{"compound": "amorphous HfO2 with 6.7 OH per nm²", "system": "reaction O-[C6H12BO2]* + Hf(NMe2)4 → O-Hf(NMe2)3* + [C6H12BO2]NMe2 (Hf(NMe2)4 = tetrakis(dimethylamido)hafnium) at a full inhibitor layer of pinacolborane (bound by HBpin + H* → BC6H12O2* + H2; 3.3 per nm²), less one molecule per cell,, 1.19 nm² cell", "method": "r2SCAN+rVV10", "remark": "not checked against measurements; one patch of a glass that a learned potential made", "ΔE, separated reactants → adsorbed products [eV]": -0.11, "energy of the separated products relative to the separated reactants [eV]": -0.14}
{"compound": "clean W(110) surface", "system": "reaction [C8H17S]* + MoCl5 → Cl* + [C8H17S]MoCl4 at a full inhibitor layer of 1-octanethiol (bound by OctSH → C8H17S* + ½ H2; 6.1 per nm²), slab cell with a surface area of 1.48 nm²", "method": "optB88-vdW//r2SCAN+rVV10", "remark": "not checked against measurements; other bonds change too", "ΔE, separated reactants → adsorbed products [eV]": 1.41}
{"compound": "clean Ru(0001) surface", "system": "reaction Ru(tmm)(CO)3 → Ru(tmm)(CO)2* + CO* (Ru(tmm)(CO)3 = tricarbonyl(trimethylenemethane)ruthenium) at a full inhibitor layer of FC6H4NH2 (bound by FC6H4NH2 → C6H5NF* + ½ H2; 2.5 per nm²), slab cell with a surface area of 1.57 nm²", "method": "rev-vdW-DF2//r2SCAN+rVV10", "remark": "not checked against measurements; the inhibitors move aside, over an unknown barrier", "ΔE, separated reactants → adsorbed products [eV]": -0.96}
{"compound": "Si(100)(2×1) saturated with one NH2/H pair per dimer (all NH2 on one side of the row)", "system": "reaction Ru(tmm)(CO)3 → Ru(tmm)(CO)2* + CO (Ru(tmm)(CO)3 = tricarbonyl(trimethylenemethane)ruthenium), slab cell with a surface area of 1.18 nm²", "method": "HSE06-D3(BJ)//r2SCAN+rVV10", "remark": "not checked against measurements", "ΔE, separated reactants → adsorbed products [eV]": 0.30, "energy of the separated products relative to the separated reactants [eV]": 0.51, "energy of desorption of the volatile product [eV]": 0.21}
{"compound": "clean TiN(100) surface", "system": "reaction MoCl5 → MoCl4* + Cl* at a full inhibitor layer of acetone (bound by acetone → C3H5O* + ½ H2; 3.4 per nm²), less one molecule per cell,, slab cell with a surface area of 1.78 nm²", "method": "rev-vdW-DF2//r2SCAN+rVV10", "remark": "not checked against measurements", "ΔE, separated reactants → adsorbed products [eV]": -2.84}
{"compound": "0.50 ML O/Mo(110) in the (2×1) phase (3-fold hollow sites)", "system": "reaction [C6H6N]* + MoO2Cl2 → Cl* + [C6H6N]MoO2Cl at a full inhibitor layer of aniline (bound by aniline → C6H6N* + ½ H2; 3.9 per nm²), slab cell with a surface area of 1.82 nm²", "method": "rev-vdW-DF2//r2SCAN+rVV10", "remark": "not checked against measurements", "ΔE, separated reactants → adsorbed products [eV]": -0.25, "energy of the separated products relative to the separated reactants [eV]": 0.14}
{"compound": "amorphous SiO2 with 4.1 OH/nm²", "system": "reaction [C8H18O3P]* + Mo(CO)6 → [C8H18O3P]Mo(CO)5* + CO at a full inhibitor layer of octylphosphonic acid (bound by OctPO3H2 + OH* → PC8H18O3* + H2O; 4.1 per nm²), less one molecule per cell,, slab cell with a surface area of 1.45 nm²", "method": "optB88-vdW//r2SCAN+rVV10", "remark": "not checked against measurements; one patch of a glass that a learned potential made; the reference layer relaxed to a lower form; the slab has a lower form", "ΔE, separated reactants → adsorbed products [eV]": 1.11}
{"compound": "amorphous Al2O3 with 7.2 OH per nm²", "system": "reaction [C6H6N]* + WOCl4 → Cl* + [C6H6N]WOCl3 at a full inhibitor layer of aniline (bound by aniline + OH* → C6H6N* + H2O; 4.5 per nm²), less one molecule per cell,, 1.11 nm² cell", "method": "optB88-vdW//r2SCAN+rVV10", "remark": "not checked against measurements; one patch of a glass that a learned potential made; the slab has a lower form", "energy of the separated products relative to the separated reactants [eV]": -0.23}
{"compound": "bare c-TaN(100) (distorted)", "system": "reaction HfCpCl3 → C5H4Cl3Hf* + H* (by C-H scission, with the H going to the surface's N; HfCpCl3 = trichloro(cyclopentadienyl)hafnium), slab cell with a surface area of 1.54 nm²", "method": "optB88-vdW//r2SCAN+rVV10", "remark": "not checked against measurements; a structure isn't fully relaxed; its electronic state is in doubt; the ideal slab's distortion is peculiar to this cell", "reaction energy to the adsorbed products relative to the separated reactants (annealed surface) [eV]": -2.62}
{"compound": "amorphous Si3N4 with 4.3 NH2 and 4.3 NH per nm², carrying the product of N-H* + Ru(cymene)(chd) → N-Ru(cymene)(chd·H)*", "system": "reaction Ru(cymene)(chd·H)* + H2 → RuH(cymene)(chd·H)* + H* (with that H on an atom that held the fragment), slab cell with a surface area of 1.16 nm²", "method": "ωB97M-V//r2SCAN+rVV10", "remark": "not checked against measurements; its edge-sharing tetrahedra may be unusually reactive; one patch of a glass that a learned potential made; the reference surface relaxed to a lower form; the slab has a lower form; the surface rearranged as it relaxed", "ΔE, separated reactants → adsorbed products [eV]": -0.08}
{"compound": "clean Cu(111) surface", "system": "reaction C8H17S* + H2 → OctSH + H* at a full inhibitor layer of 1-octanethiol (bound by OctSH → C8H17S* + ½ H2; 6.1 per nm²), slab cell with a surface area of 1.48 nm²", "method": "RPBE//r2SCAN+rVV10", "remark": "r2SCAN+rVV10 missed its lab check on layers' densities and losses", "ΔE, separated reactants → adsorbed products [eV]": 0.99, "energy of the separated products relative to the separated reactants [eV]": -1.31, "energy of the separated products relative to the separated reactants, with surface annealing [eV]": -1.51, "energy of desorption of the volatile product [eV]": -2.30}
{"compound": "amorphous WO3 with 4.1 OH per nm² (a model of tungsten's native oxide), carrying the product of O-H* + Ru(C6H6)(chd) → O-Ru(C6H6)(chd·H)*", "system": "reaction Ru(C6H6)(chd·H)* + H2 → RuH(C6H6)* + chd·H2, slab cell with a surface area of 1.46 nm²", "method": "optB88-vdW//r2SCAN+rVV10", "remark": "not checked against measurements; one patch of a glass that a learned potential made; other bonds change too; the gaseous product is hardly bound there", "ΔE, separated reactants → adsorbed products [eV]": 0.34}
{"compound": "Mo native oxide, modeled as a-MoO3 with 4.1 OH/nm²", "system": "reaction [C4H12NSi]* + Ru(tmm)(CO)3 → [C4H12NSi]Ru(tmm)(CO)2* + CO (Ru(tmm)(CO)3 = tricarbonyl(trimethylenemethane)ruthenium) at a full inhibitor layer of bis(dimethylamino)dimethylsilane (bound by SiMe2(NMe2)2 + H* → SiC4H12N* + C2H7N; 2.0 per nm²), less one molecule per cell,, slab cell with a surface area of 1.46 nm²", "method": "optB88-vdW//r2SCAN+rVV10", "remark": "not checked against measurements; one patch of a glass that a learned potential made", "ΔE, separated reactants → adsorbed products [eV]": 0.22, "energy of the separated products relative to the separated reactants [eV]": 0.49}
{"compound": "hydroxylated w-ZnO(0001) with 5.6 bridging OH nm⁻²", "system": "reaction Ru(dmbd)(CO)3 → Ru(dmbd)(CO)2* + CO (Ru(dmbd)(CO)3 = tricarbonyl(2,3-dimethylbutadiene)ruthenium), slab cell with a surface area of 1.08 nm²", "method": "r2SCAN+rVV10", "remark": "not checked against measurements; the polar slab has an unscreened field", "ΔE, separated reactants → adsorbed products [eV]": 0.00, "energy of the separated products relative to the separated reactants [eV]": 0.26, "energy of desorption of the volatile product [eV]": 0.26}
{"compound": "native cobalt oxide, modelled as wurtzite CoO(0001) with 5.7 bridging OH/nm²", "system": "reaction O-[C6H11]* + MoCl5 → O-MoCl4* + [C6H11]Cl* at a full inhibitor layer of 3-hexyne (bound by hexyne + H* → C6H11*; 2.8 per nm²), slab cell with a surface area of 1.40 nm²", "method": "rev-vdW-DF2//r2SCAN+rVV10", "remark": "not checked against measurements; a product has no bond to the surface, and might desorb; a surface atom is drawn up, over an unknown barrier; its electronic state is in doubt; other bonds change too; this method nearly closes the oxide's gap", "ΔE, separated reactants → adsorbed products [eV]": -1.17}
{"compound": "Si0.5Ge0.5(100) carrying OH on the Si and H on the Ge of each dimer, alternately on either side of the row", "system": "reaction O-H* + MoF6 → O-MoF5* + HF, slab cell with a surface area of 1.22 nm²", "method": "HSE06-D3(BJ)//r2SCAN+rVV10", "remark": "not checked against measurements; its electronic state is in doubt; one random arrangement of the alloy", "ΔE, separated reactants → adsorbed products [eV]": -1.22, "energy of desorption of the volatile product [eV]": 0.22}